Calculations on adsorbed MoOCl4 on a dried amorphous SiO2 surface having strained, exposed Si atoms and 1.4 free OH groups per nm² (coverage 0.69 per nm², intact) with r2SCAN+rVV10 (remark: one small patch, and a learned potential made the glass; the surface is metastable, as it has a lower form; at best metastable, as a reacted form is lower in r2SCAN+rVV10) yield a shortest bond from adsorbate Mo to surface O of 2.25 Å, a shortest bond from adsorbate Cl to surface Si of 2.24 Å, a shortest hydrogen bond donated by surface O-H groups, H···Cl distance of 2.41 Å, a largest change in Mo-Cl bond length on adsorption of 0.225 Å and a largest change in Mo-O bond length on adsorption of 0.006 Å.

Calculations on Mo(NtBu)2(NMe2)2 adsorbed on W(110), with half a layer of O in threefold hollows (2×1) (coverage 0.59 per nm², intact) with r2SCAN+rVV10 yield a shortest bond from adsorbate Mo to surface O of 2.27 Å, a shortest bond from adsorbate N to surface W of 2.33 Å, a largest change in Mo-N bond length on adsorption of 0.213 Å and a largest change in C-N bond length on adsorption of 0.039 Å.

With rev-vdW-DF2, we obtain for MoO2Cl2 on θ = 0.25 ML O (fcc hollows, 2×2) on Ir(111) (coverage 0.98 per nm², intact) (remark: a bond of the surface opens) a shortest bond from adsorbate Mo to surface O of 1.83 Å.

With r2SCAN+rVV10, we obtain for MoOCl4 on am-Al2O3 with a surface OH concentration of 7.2×10¹⁴ cm⁻² (coverage 0.90 per nm², intact) (remark: one small patch, and a learned potential made the glass; the surface is metastable, as it has a lower form) a shortest bond from adsorbate Mo to surface O of 2.22 Å, a shortest hydrogen bond donated by surface O-H groups, H···Cl distance of 2.29 Å, a largest change in Mo-Cl bond length on adsorption of 0.080 Å and a largest change in Mo-O bond length on adsorption of 0.010 Å.

Calculations on MoO2Cl2 on a (2×2)-O overlayer at hcp hollows on Ru(0001), θ_O = 1/4 ML (coverage 0.99 per nm², intact) with vdW-DF2 (remark: at best metastable, as a reacted form is lower in r2SCAN+rVV10) yield a shortest bond from adsorbate Mo to surface O of 2.03 Å.